First-principles data

According to vdW-DF2, rhombohedral zirconium disulfide in #166 (under biaxial strain of +3% in the (0001) plane) has an E_strained − E_unstrained of 18.83 meV/atom and a ⟨σ∥⟩ (tension positive) of 3.798 GPa.

At the PBEsol level, Cd3Pt4In in I4/mmm shows an E_form of -0.4 eV/atom.

According to PBEsol, tetragonal C4Co4Lu3Y in #121 has a density of states within about 0.4 eV of the Fermi energy of 0.653 states/eV per atom, a spin polarization near the Fermi level of -19.78 %, a Hill-averaged shear modulus GH of 68.80 GPa, a VRH-averaged elastic modulus E of 180.2 GPa, an ω_max(Γ) of the simulation cell of 905.5 cm^-1 and a maximum spin magnetic moment on a single atom of 0.334 μ_B.

At the PBEsol level, orthorhombic NbRu2Ta2W in #65 shows an atomic volume of 16 Å3/atom.

According to r²SCAN-L, hexagonal Ga3NiPt2Y3 in #189 (remark: doubtful: it includes the strain energy of another functional's geometry) has an E_form of -1.0 eV/atom.

At the r2SCAN level, Ca5TeSe4 in Immm (at 1.5 GPa) shows a theoretical band gap of 2.1 eV.

According to r2SCAN, triclinic As3Ba3N8O6P3 in #1 has an atomic volume of 14 Å3/atom.

At the MS1 level, monoclinic AsBi3NbTa3 in #8 (remark: doubtful: it includes the strain energy of another functional's geometry) shows an E_form of 0.2 eV/atom.

According to MACE-MPA-0 (machine-learned potential), tetragonal Cl4O2Rb2Ru in #139 (remark: without LO-TO splitting) has an ω_max(Γ) of 892 cm^-1.

At the TASK level, monoclinic BaSc2Se6Sr in #8 shows a theoretical min. direct gap of 2.478 eV.

According to PBEsol, tetragonal As4Ge2MgZn in #82 has an E_form of -0.2 eV/atom.

At the MACE-MPA-0+D3(BJ) (machine-learned potential) level, In2Al5As6Sb in R3m (-2.25% biaxial strain in the (0001) plane, other dimensions held) shows a lowest Γ-point phonon frequency excluding acoustic modes (imaginary reported as negative) of 25.92 cm^-1.

According to DD-r²SCANH, tetragonal Al2GaN4Sc in #111 has a theoretical band gap of 4.8 eV.

At the HSE03 level, monoclinic Ge2Ru in #12 (at 20 GPa) shows a lowest Γ-point phonon frequency excluding acoustic modes (imaginary reported as negative) of 147.8 cm^-1.

According to PBEsol, rhombohedral Al4AsInSb4 in #160 (lattice parameters set to InGa4AsSb4 values) (remark: without LO-TO splitting) has an ω_max(Γ) of 352 cm^-1.

According to WC, tetragonal Bi2BrLaO4 in #123 (uniaxial strain ∥ [100]: -0.8%) has an atomic volume of 18 Å3/atom.

At the HSE06 level, triclinic As2B4InPSb2 in #1 shows a theoretical band gap of 1.4 eV.

At the LDA level, monoclinic AgLaMgP2 in #8 shows an atomic volume of 21 Å3/atom.

According to TASK, orthorhombic SSiTe in #24 has a hole effective mass (harmonic mean over directions) of 0.818 m_0.

According to LDA, trigonal InN6Sc5 in #164 (remark: doubtful: it includes the strain energy of another functional's geometry) has an E_form of -1.9 eV/atom.

According to r2SCAN, AgGa3As2Se2 in P-4m2 has an electron band mass of 0.06 m_0.

At the PBEsol level, rhombohedral AsGa5PSb3 in #160 shows a Hill-averaged shear modulus GH of 33.59 GPa, a VRH-averaged elastic modulus E of 84.56 GPa, a single-crystal elastic constant C11 of 105.9 GPa, a single-crystal elastic constant C12 of 38.02 GPa, a single-crystal elastic constant C13 of 29.22 GPa and a single-crystal elastic constant C33 of 121.4 GPa.

According to HSE06, rhombohedral Cd4HgS5 in #160 (at 8 GPa) has a theoretical min. direct gap of 1.725 eV.

At the PBEsol level, orthorhombic iron disulfide shows a Hill-averaged shear modulus GH of 138.9 GPa, a VRH-averaged elastic modulus E of 329.0 GPa, a VRH Poisson's ratio of 0.184, an isotropic aggregate VP of 8.386 km/s and a transverse elastic wave velocity in the polycrystal of 5.218 km/s. Measurements on FeS2 (pyrite, Pa-3) find a shear modulus of 132.5 GPa (isotropic polycrystalline average), a Young's modulus of 299.9 GPa, a Poisson's ratio of 0.16 (isotropic mean value for mineral), a longitudinal speed of sound of 8.4 km/s and a transverse speed of sound of 5.18 km/s (isotropic polycrystalline average).